With DFT (LDA), we obtain for InBNP (Pmc21) a density of states within about 0.2 eV of the Fermi level of 0.093 states/eV per atom.
With DFT-r2SCAN, we obtain for MgScInGa (Pmmm, no. 47) a density of states within about 0.2 eV of the Fermi level of 0.295 states/eV per atom, a mean Fermi velocity of 7.994 10⁵ m/s, a Drude plasma energy (mean over directions) of 5.210 eV and a resistivity times mean free path, ρλ (mean over directions) of 15.85 10⁻¹⁶ Ω m².
With optB88-vdW, we obtain for GaAlNSb (P-4m2, no. 115) a density of states within about 0.2 eV of the Fermi level of 0.336 states/eV per atom.
Calculations on L21 AuAgZn2 with DFT (LDA) yield a density of states within about 0.2 eV of the Fermi level of 0.230 states/eV per atom and a mean Fermi velocity of 14.42 10⁵ m/s.
With DFT-r2SCAN, we obtain for HfNi (Cmcm) (on the lattice of HfPd) a density of states within about 0.2 eV of the Fermi level of 0.658 states/eV per atom, a mean Fermi velocity of 3.182 10⁵ m/s, a Drude plasma energy (mean over directions) of 3.408 eV and a resistivity times mean free path, ρλ (mean over directions) of 16.03 10⁻¹⁶ Ω m².
Calculations on SrZn2Ag3 (P6/mmm, no. 191) (lattice parameters set to SrMg2Ag3 values) with DFT-PBEsol yield a density of states within about 0.2 eV of the Fermi level of 0.319 states/eV per atom, a Drude plasma energy (mean over directions) of 6.049 eV, a Drude plasma energy (in the basal plane) of 5.094 eV, a Drude plasma energy (along c) of 7.608 eV, a resistivity times mean free path, ρλ (mean over directions) of 13.12 10⁻¹⁶ Ω m² and a resistivity times mean free path, ρλ (in the basal plane) of 16.94 10⁻¹⁶ Ω m².
Calculations on LuCuSi (P6_3mc, no. 186) (+1% biaxial strain parallel to (0001)) with mTASK yield a density of states within about 0.2 eV of the Fermi level of 0.122 states/eV per atom.
With TPSS, we obtain for Pd2P (Fm-3m, no. 225) a density of states within about 0.2 eV of the Fermi level of 0.694 states/eV per atom and a mean Fermi velocity of 5.601 10⁵ m/s.